{"formula": "fluorinated anatase TiO2(101), with 5.2 terminal F and 5.2 bridging F per nm²", "case": "C atom (bonded to H and 2 C) of intact adsorbed acetylacetone (enol), coverage 0.86 per nm²", "xc": "r²SCAN ΔSCF on r²SCAN+rVV10 geometries", "remark": "not checked against measurements; a bond of the surface opens", "C 1s BE shift (ref. C bound to H and 2 C in Hacac vapor) [eV]": 1.21, "initial-state part of the C 1s shift (relative to C bonded to H and 2 C in gaseous Hacac) [eV]": 2.42, "final-state (screening) part of the C 1s shift (relative to C bonded to H and 2 C in gaseous Hacac) [eV]": -1.21}
{"formula": "Mn diffusion in fcc Rh (bulk)", "xc": "DFT (PBEsol)", "remark": "the same calculation in r2SCAN missed its lab check", "energy penalty for substitutional occupancy by Mn relative to its most stable state there [eV]": 0.00, "ΔE(Mn_Rh–V_Rh) vs. the lowest-energy Mn configuration there [eV]": 2.03}
{"formula": "low-cristobalite SiO2 (101) facet carrying trimethylsilyloxy groups at 2.4/nm² and OH at 2.4/nm²", "case": "Si atom (in SiH2; bonded to 2 H, and to C and Si of the surface) of reacted SiH2 (turned into CH5Si (with CH3 from the slab, on Si)), adsorbate coverage of 0.61 per nm²", "xc": "PBEsol ΔSCF on r²SCAN+rVV10 geometries", "remark": "its lab check passed, but had no case like this; one of several forms of this termination; other products may be lower", "BE(Si 2p3/2) relative to E_vac of the surface prior to adsorption (single-line experimental calibration) [eV]": 104.76, "EB(Si 2p3/2) − EB(substrate Si 2p3/2) [eV]": -2.82}
{"formula": "amorphous oxide with a metal composition of In:Ga:Zn = 1:4:1", "case": "O atom (bonded to 3 Ga; 3.38 Å from the defect) at interstitial H (charge -1; as H on metal; nearest metals Ga at 1.7 Å, Zn at 1.9 Å, Ga at 2.5 Å, Ga at 2.6 Å and Ga at 3.2 Å)", "xc": "LAK on r²SCAN geometries", "remark": "such values missed their lab check; a learned potential made the glass; usually not the lowest form at this charge", "¹⁷O NMR quadrupolar coupling parameter C_Q [MHz]": 5.03}
{"formula": "polar-oriented GaN with SiO2 overlayers", "case": "N atom (bonded to 1 Si at 1.89 Å and 3 Ga at 1.95 to 2.00 Å; bonded to the added Si; 1.3 Å into the GaN from the interface at the Ga face (0001) of GaN) at a Ga dangling bond (backed by three N) with Si in place of the Ga (charge 0; 0.6 Å into the GaN from the interface at the Ga face (0001) of GaN) in a stack", "xc": "HSE06 ΔSCF", "remark": "atoms' shifts narrowly missed their lab check; one small model of the interface", "change in the same atom's N 1s binding energy on introducing the defect [eV]": 0.11}
{"formula": "amorphous oxide with a metal composition of In:Ga:Zn = 1:1:2", "case": "O atom (neighbours Zn at 1.96 Å (which has 4 O), Zn at 2.04 Å (4 O), In at 2.15 Å (6 O), In at 2.15 Å (5 O)), melt-quench model no. 6, without defects, 1 eV smearing, energy calibration from the experimental ZnO peak position", "xc": "r²SCAN with a full core hole", "remark": "such values missed their lab check; a learned potential made the glass", "E_onset (O K-edge, σ = 0.25 Mb) [eV]": 531.61, "absorption-weighted mean photon energy ⟨E⟩ at the O K edge from 528 to 548 eV [eV]": 538.67, "location of the 1st of 4 maxima in the O K-edge absorption cross-section [eV]": 532.8, "E_peak (O K-edge XAS, 2nd of 4 peaks) [eV]": 538.1, "O K-edge XAS peak energy E_peak (3rd of 4) [eV]": 543.9, "O K-edge XAS peak position (4th of 4 peaks) [eV]": 545.6}
{"formula": "Sn_4 cluster on a 1T-PtSe2 monolayer", "case": "before reaction with the surface", "xc": "HSE06+D3(BJ)//r²SCAN+rVV10", "remark": "the same calculation in r2SCAN+rVV10 missed its lab check; the program warned about an electronic state", "ΔE(upright or heaped − flat-lying) [eV]": 0.59}
{"formula": "orthorhombic (Pca2_1) HfO2(001) ferroelectric capacitor with W(110) electrodes at zero bias", "case": "8 cation planes thick, bcc W strained to fit the film, abrupt single-domain model, polarization counted from cubic fluorite, with 1/2 O added and 1/2 H added for each outermost cation at its top interface, polarized toward the top interface", "xc": "PBEsol on r²SCAN+rVV10 geometries", "remark": "not checked against measurements", "change in electron barrier height at the top interface relative to the stoichiometric interface [eV]": -0.25}